Q: What does r2SCAN with HSE06 band edges give for ZrIr₂/AlN(101̄0) (remark: this method failed its lab check)?
A: The Φ_Bn is 3.32 eV and the Φ_Bp is 2.28 eV.

Task: estimate the r²SCAN result for substitutional P on Ge or Si sites at the Si₀.₅Ge₀.₅/Ge(001) interface (1.55 x 10^14 cm^-2) (remark: the alloy is an ordered stand-in).
Answer: energy difference ΔE for Ge-site substitution in bulk-like Ge, measured from the main interface site 0.22 eV, energy at the substitutional site in the sixth Ge atomic layer relative to the main interface site 0.22 eV, solute energy relative to the main interface site (Ge site, third atomic layer on the Ge side) 0.20 eV, energy difference ΔE for Ge-site substitution in the first Ge atomic layer, measured from the main interface site 0.11 eV, energy of the Ge-site substitutional defect in the first atomic layer on the Si₀.₅Ge₀.₅ side, relative to the primary interface site 0.08 eV and energy change on moving the impurity from the main interface site to the Si site in the second atomic layer of Si₀.₅Ge₀.₅ 0.07 eV

Task: estimate the r2SCAN+rVV10 with HSE06 band edges result for Ba₂ZnBi₂(011) (Ibam) covered by Nb₆C₅(110) (C2/m) (remark: this method failed a lab check: a barrier's change between two metals on one substrate).
Answer: Φ_Bn 0.31 eV and Φ_Bp -0.27 eV

Q: What does HSE06 + SOC give for the Al₀.₇₅Ga₀.₂₅As₀.₃₇₅P₀.₄₃₇₅Sb₀.₁₈₇₅–Ge heterointerface on a (110) Ge substrate (remark: this method failed a lab check: barrier for electrons)?
A: The E_c(Ge) - E_c(Al₀.₇₅Ga₀.₂₅As₀.₃₇₅P₀.₄₃₇₅Sb₀.₁₈₇₅) is 0.003 eV.

Q: What does r2SCAN+rVV10 give for Fm-3m Co2MnSi(110) on P6422 TaSi2(10-10)?
A: The interfacial work of separation is 3.89 J m⁻², the shortest interatomic distance across the interface is 2.21 angstrom and the contact potential V_c is 0.29 eV.

Q: What does r2SCAN+rVV10 give for the Rh(111)–Ni₂B(112) interface?
A: The interfacial work of separation is 4.57 J m⁻², the interfacial work of adhesion (bounded above by 2γ of the metal) is 4.57 J m⁻², the angle of contact is 45 ° and the film–substrate separation is 1.74 angstrom.

Q: What does r2SCAN+rVV10 give for InGaP₂(100) (P4̄m2) [zincblende (110)] with a MnF₂(100) (P4₂/mnm) overlayer?
A: The interfacial work of separation is 0.55 J m⁻², the shortest interatomic distance across the interface is 1.90 angstrom and the interface dipole potential is 0.79 eV.

Q: What does r2SCAN+rVV10 with HSE06 band edges give for a Cu(110) contact to monolayer phosphorene (remark: the sheet didn't stay whole; this method failed a lab check: a barrier's change between two contacts, against spectra)?
A: The Φ_Bn is 0.432 eV and the Φ_Bp is 1.086 eV.